Q: What does HSE06@PBE give for monoclinic Cd2 Mg1 O4 Zn1 (Pm, monoclinic) (under uniaxial strain of +3% in the [001] direction)?
A: The computed smallest valence-to-conduction band gap at the same k-point is 2.024 eV.

Q: What does GFN1-xTB (tight binding) give for trigonal C1 Ge2 Si3 (P3m1, trigonal) ((0001) biaxial strain, ε = +0.75%)?
A: The computed band gap is 0.00 eV.